Computed values

At the PET-OMat-S (machine-learned potential) level, orthorhombic Ti2V2CN3 (Imm2, No. 44) shows a lowest optical phonon at the zone centre (negative if imaginary) of 146.7 cm⁻¹. At the PET-OMat-S (machine-learned potential) level, tetragonal VCo2Zn (P4/mmm, No. 123) (shear strain of +4.5% between the [110] and [001] directions) shows a lowest optical phonon at the zone centre (negative if imaginary) of 168.9 cm⁻¹. According to DFT (PBEsol), Ba5P4 (Cmce) (+1.5% biaxial strain in the (001) plane) has a lowest optical phonon at the zone centre (negative if imaginary) of 15.32 cm⁻¹. According to r2SCAN+D3(BJ), trigonal Sr2SCl2 (P-3m1, No. 164) (using the Ca2SCl2 cell parameters) has a lowest optical phonon at the zone centre (negative if imaginary) of 90.73 cm⁻¹.